First-principles data

HSE predicts that Cs3Au2Br11 [#14] has a calculated least direct gap of 2.24 eV and a calculated band gap with spin-orbit coupling of 2.10 eV.
HSE gives CaPo [#225] a calculated least direct gap of 2.48 eV and a calculated band gap with spin-orbit coupling of 1.21 eV.
HSE gives ordered Sc0.25Al0.75N [#38] a calculated least direct gap of 4.38 eV.
HSE gives La4PtSi5O18 [#1] a calculated least direct gap of 2.63 eV.
HSE gives Cu2MgSiSe4 [Pmn21] a calculated least direct gap of 2.10 eV and a calculated band gap with spin-orbit coupling of 2.07 eV.
HSE predicts that LaNb(PO4)2(SO4) [#9] has a calculated least direct gap of 4.06 eV.
HSE gives zinc blende BeTe a calculated least direct gap of 4.48 eV and a calculated band gap with spin-orbit coupling of 2.35 eV. Experimentally, BeTe (F-43m) has a smallest direct gap of 4.1 eV (298 K) and a band gap of 2.8 eV (indirect).
HSE predicts that CuV3O8 [#12] has a calculated least direct gap of 2.60 eV.
HSE gives Cd2Sn2SbP3 [#5] a calculated least direct gap of 0.80 eV.
r²SCAN+rVV10 predicts that PdSiSe3 [#12] has a calculated least direct gap of 1.41 eV.
HSEsol gives altaite (PbTe) (NSP calculation) a calculated least direct gap of 1.02 eV and a density of 8.34 g/cm³. In experiments on PbTe (Fm-3m), the density is 8.16 g/cm³ (given as specific gravity). In experiments on PbTe (rocksalt, Fm-3m), the smallest direct gap is 0.32 eV (300 K, direct).
HSE gives AlSiTe [R-3m] a calculated least direct gap of 2.17 eV, a calculated band gap with spin-orbit coupling of 1.75 eV, a density of 3.52 g/cm³ and an energy above competing phases of 7 meV/atom.